HSE06 on r2SCAN geometries predicts that a Ga atom (bonded to 4 O; 3.20 Å from the defect) at an O vacancy (charge +2; the missing O was bonded to 1 In, 1 Ga and 1 Zn; nearest metals Zn at 1.9 Å, In at 2.2 Å, Ga at 2.5 Å, Ga at 3.2 Å and Ga at 3.3 Å) in InGaZnO4 in a low-density amorphous state at 4.75 g/cm³ (remark: such values missed their lab check; a learned potential made the glass) has a NQCC C_Q for Ga-71 of 18.3 MHz.